Calculated properties

mTASK gives cadmium replacing aluminum (5-fold site) in tetragonal BaZnAl3 (I4mm) (1 in 15) a D(E) averaged from about 0.4 eV below to about 0.4 eV above EF of 0.310 states/eV per atom.
PBEsol+U gives gadolinium replacing uranium in cubic USi3 (uranium trisilicide) (Pm-3m) (1 in 8) a D(E) averaged from about 0.4 eV below to about 0.4 eV above EF of 0.808 states/eV per atom, a near-EF spin polarization of -0.09 %, a total spin magnetic moment of the cell of 6.924 μ_B and a largest single-site spin moment (m_max) of 6.996 μ_B.
rVV10 gives chlorine replacing sulfur (site 5 of 8) in rhombohedral TaNb2WS8 (R3m) (1 in 24) a D(E) averaged from about 0.4 eV below to about 0.4 eV above EF of 0.520 states/eV per atom.
GGA-PBEsol predicts that the neutral platinum vacancy in rhombohedral VCo2Pt (R-3m) (36-atom cell) (remark: doubtful) has a D(E) averaged from about 0.4 eV below to about 0.4 eV above EF of 0.800 states/eV per atom, a near-EF spin polarization of -29.60 %, a total spin magnetic moment of the cell of 8.098 μ_B and a largest single-site spin moment (m_max) of 0.847 μ_B.
GGA-PBEsol predicts that a neutral Nb-on-Ta antisite in TaNbPd (P4/nmm) (24-atom cell) has a D(E) averaged from about 0.4 eV below to about 0.4 eV above EF of 0.768 states/eV per atom.
r²SCAN gives Bi substituting for Sn in Au8Sn (I4/mmm) (1 in 8) a D(E) averaged from about 0.4 eV below to about 0.4 eV above EF of 0.302 states/eV per atom.
SOGGA gives a neutral Ga-on-Sn antisite in Au7GaSn2Sb2 (I4/mmm) (24-atom cell) a D(E) averaged from about 0.4 eV below to about 0.4 eV above EF of 0.451 states/eV per atom.
GGA-PBEsol gives V substituting for Sc in rock-salt ScSe (Fm-3m) (1 in 16) a D(E) averaged from about 0.4 eV below to about 0.4 eV above EF of 0.636 states/eV per atom, a near-EF spin polarization of 7.46 %, a total spin magnetic moment of the cell of 2.82 μ_B and a largest single-site spin moment (m_max) of 2.449 μ_B.
r²SCAN+SOC gives aluminum replacing tin (site 3 of 5) in orthorhombic Sn5Ge9 (Imm2) (1 in 10) a D(E) averaged from about 0.4 eV below to about 0.4 eV above EF of 0.140 states/eV per atom.
r²SCAN+rVV10 predicts that tetragonal CoPdNi2 (P4/mmm) has a D(E) averaged from about 0.4 eV below to about 0.4 eV above EF of 1.004 states/eV per atom, a near-EF spin polarization of -68.51 % and a largest single-site spin moment (m_max) of 2.061 μ_B.
LDA predicts that zirconium replacing titanium (next to 3 Se and 3 Te) in trigonal Ti2Pd3Te8Se2 (P3m1) (1 in 6) has a D(E) averaged from about 0.4 eV below to about 0.4 eV above EF of 0.594 states/eV per atom.
HSE gives tetragonal BaMgPt2Zn (I-4m2) a D(E) averaged from about 0.4 eV below to about 0.4 eV above EF of 0.284 states/eV per atom.
r²SCAN+D3(BJ)-ATM gives iodine replacing chlorine in tetragonal Cs2TaClBr5 (I4mm) (1 in 4) a D(E) averaged from about 0.4 eV below to about 0.4 eV above EF of 0.778 states/eV per atom.
BEEF-vdW gives P substituting for As (site 1 of 3) in Sr2AuCu3As4 (P-4m2) (1 in 16) a D(E) averaged from about 0.4 eV below to about 0.4 eV above EF of 0.351 states/eV per atom.
HSE predicts that gallium replacing silicon (site 7 of 8) in monoclinic Si8Ge5Sn3 (Cm) (1 in 16) has a D(E) averaged from about 0.4 eV below to about 0.4 eV above EF of 0.069 states/eV per atom.
HSE predicts that triclinic FeCo4Ni7 (P-1) has a D(E) averaged from about 0.4 eV below to about 0.4 eV above EF of 0.276 states/eV per atom, a near-EF spin polarization of -20.42 % and a largest single-site spin moment (m_max) of 3.358 μ_B.
r²SCAN predicts that cubic ScHfRhZn (F-43m) has a D(E) averaged from about 0.4 eV below to about 0.4 eV above EF of 0.603 states/eV per atom.
r²SCAN gives MoNbSe4 (Pmma) a D(E) averaged from about 0.4 eV below to about 0.4 eV above EF of 0.529 states/eV per atom.
OFR2 gives Sr2Au6Ge3 (P31m) a D(E) averaged from about 0.4 eV below to about 0.4 eV above EF of 0.389 states/eV per atom.
r²SCAN+rVV10 predicts that nickel replacing copper in tetragonal ScTiCu4GaAl (P4/mmm) (1 in 16) has a D(E) averaged from about 0.4 eV below to about 0.4 eV above EF of 0.314 states/eV per atom.
r²SCAN+rVV10 gives a neutral silver antisite on the nickel site (next to 6 Te) in trigonal Ni2AgTe3 (P-3m1) (36-atom cell) a D(E) averaged from about 0.4 eV below to about 0.4 eV above EF of 0.317 states/eV per atom.
GGA-PBEsol gives the neutral copper vacancy in tetragonal Co3Cu (P4/mmm) (32-atom cell) a D(E) averaged from about 0.4 eV below to about 0.4 eV above EF of 1.123 states/eV per atom, a near-EF spin polarization of -66.11 %, a total spin magnetic moment of the cell of 38.91 μ_B and a largest single-site spin moment (m_max) of 1.706 μ_B.
HSE predicts that trigonal Ba3FeSn2O9 (P-3m1) has a D(E) averaged from about 0.4 eV below to about 0.4 eV above EF of 0.081 states/eV per atom, a near-EF spin polarization of 98.47 % and a largest single-site spin moment (m_max) of 3.789 μ_B.
BEEF-vdW predicts that rhenium replacing yttrium in hexagonal YSi2 (yttrium disilicide) (P6/mmm) (12.5% Re) has a D(E) averaged from about 0.4 eV below to about 0.4 eV above EF of 0.410 states/eV per atom.